| Crystal | Space group | Case | measured | Method | Result |
|---|---|---|---|---|---|
| Cs1 F6 Sc1 Tl2 | I4/m, #87 | - | - | r2SCAN meta-GGA | formation energy from the elements -3.07 eV/atom |
| cuprite-type silver oxide | - | under uniaxial strain of +0.75% in the [110] direction | unstrained Ag2O (Pn-3m): band gap 1.2 eV (300 K) | HSE03 | calculated direct band gap 0.980 eV |